rhombohedral MgVO2 (R-3m) was studied in r2SCANh, where its net spin moment equals 0.00 μB per atom.
Within r2SCAN+U, Ni2WO5 (P21/c) is found to have a net spin moment of 0.00 μB per atom.
Within r2SCAN meta-GGA, hexagonal Ta12CrAl5C6 (P-62m) is found to have a net spin moment of 0.00 μB per atom.
Within r2SCAN+rVV10, Co3Sb4 (C2/m) (remark: the magnetic order is undecided) is found to have a net spin moment of 0.03 μB per atom.
monoclinic Zn3NiFe8O16 (C2) was studied in r2SCAN+U, where its net spin moment equals 0.00 μB per atom.
Within r2SCAN+rVV10, orthorhombic CrHfO5 (P2_12_12) is found to have a net spin moment of 0.00 μB per atom.
orthorhombic Ba4ZnScRuMoO12 (Pmmn) was studied in r2SCAN+U+rVV10, where its net spin moment equals 0.00 μB per atom.
Within r2SCAN meta-GGA, orthorhombic Ir3O5 (Pmma) (remark: the magnetic order is undecided) is found to have a net spin moment of 0.01 μB per atom.